1. PuRbCsO2Br4 (Cm, No. 8): DFT-PBEsol mean interatomic distance between cesium and its 11 nearest neighbouring atoms 3.687 Å, mean interatomic distance between rubidium and its 11 nearest neighbouring atoms 3.673 Å